DFT results

Task: estimate the r2SCAN+rVV10 result for thorium digermanide (ThGe2) (P6/mmm).
Answer: mean atomic volume 22.5 Å^3/atom

Q: What does r2SCAN+rVV10 give for YAg3Cl6 (R-3)?
A: The mean atomic volume is 24.1 Å^3/atom.